Computed values

TaNbP2 (Pmm2), +1.5% biaxial strain in the (010) plane, other dimensions held
functional: DFT-r2SCAN
remark: without LO-TO splitting
maximum zone-center phonon frequency (no LO-TO splitting): 388 cm^-1

NaLiAl2Te4 (I-4)
functional: DFT-r2SCAN
remark: without LO-TO splitting
maximum zone-center phonon frequency (no LO-TO splitting): 324 cm^-1

Ta4TiN5 (P-6m2)
functional: DFT-PBEsol
remark: without LO-TO splitting
maximum zone-center phonon frequency (no LO-TO splitting): 636 cm^-1

InAlSb2 (R3m), +1.6% uniaxial strain along [11-20]
functional: DFT (LDA)
remark: without LO-TO splitting
maximum zone-center phonon frequency (no LO-TO splitting): 321 cm^-1